Computed values

With r²SCAN, we obtain for the Sr-Pd-Au compound SrPd<sub>5</sub>Au<sub>7</sub> (Imm2, #44) a N(E<sub>F</sub>) including spin-orbit coupling of 0.43 per eV per atom.

With r²SCAN, we obtain for La<sub>2</sub>Ni<sub>4</sub>PtGe<sub>3</sub> (lanthanum nickel platinum germanide) (P-4m2, #115) a N(E<sub>F</sub>) including spin-orbit coupling of 0.71 per eV per atom.

Calculations on the Zr-Au-In compound ZrAu<sub>6</sub>In (C2/m, #12) with r²SCAN yield a N(E<sub>F</sub>) including spin-orbit coupling of 0.23 per eV per atom.

With r²SCAN, we obtain for the Y-Hf-Rh compound YHf<sub>2</sub>Rh<sub>2</sub> (I4/mmm, #139) a N(E<sub>F</sub>) including spin-orbit coupling of 0.93 per eV per atom and a cohesive energy per atom with spin-orbit coupling (SOC) of 6.03 eV/atom.

With r²SCAN, we obtain for Nb<sub>3</sub>AuC (niobium gold carbide) (Cmcm, #63) a N(E<sub>F</sub>) including spin-orbit coupling of 0.68 per eV per atom.

Calculations on La2AsIBr (P3m1) with r²SCAN+rVV10 yield a N(E<sub>F</sub>) including spin-orbit coupling of 0.35 per eV per atom.

With r²SCAN, we obtain for Sc2TeSe (R-3m) a N(E<sub>F</sub>) including spin-orbit coupling of 0.56 per eV per atom.

Calculations on Ag<sub>5</sub>Au<sub>4</sub>Sb (silver gold antimonide) (P-1, #2) with r²SCAN yield a N(E<sub>F</sub>) including spin-orbit coupling of 0.25 per eV per atom.

Calculations on Ag<sub>3</sub>Pb<sub>4</sub>F<sub>12</sub> (silver lead fluoride) (Im-3, #204) with r²SCAN yield a N(E<sub>F</sub>) including spin-orbit coupling of 0.64 per eV per atom.

Calculations on the Ta-Mo compound Ta<sub>4</sub>Mo<sub>3</sub> (I4/mmm, #139) with r²SCAN yield a N(E<sub>F</sub>) including spin-orbit coupling of 0.86 per eV per atom.

Calculations on the Ba-Sn-Bi compound BaSnBi<sub>2</sub> (Cmcm, #63) with r²SCAN+rVV10 yield a N(E<sub>F</sub>) including spin-orbit coupling of 0.46 per eV per atom.

Calculations on the Sc-Hf-Zr compound ScHf<sub>4</sub>Zr<sub>3</sub> (Pmm2, #25) with r²SCAN yield a N(E<sub>F</sub>) including spin-orbit coupling of 0.83 per eV per atom and a cohesive energy per atom with spin-orbit coupling (SOC) of 5.59 eV/atom.

With r²SCAN, we obtain for TaNb6Zn (Amm2) a N(E<sub>F</sub>) including spin-orbit coupling of 1.06 per eV per atom and a cohesive energy per atom with spin-orbit coupling (SOC) of 5.89 eV/atom.

Calculations on Pt2Ag3Au3 (Pmmm) with r²SCAN yield a N(E<sub>F</sub>) including spin-orbit coupling of 0.32 per eV per atom.

With r²SCAN, we obtain for Sr2CaSn9 (P4/mmm) a N(E<sub>F</sub>) including spin-orbit coupling of 0.23 per eV per atom.

Calculations on the Ta-Nb-W compound Ta<sub>5</sub>Nb<sub>2</sub>W<sub>5</sub> (C2/m, #12) with r²SCAN yield a N(E<sub>F</sub>) including spin-orbit coupling of 0.82 per eV per atom and a cohesive energy per atom with spin-orbit coupling (SOC) of 7.41 eV/atom.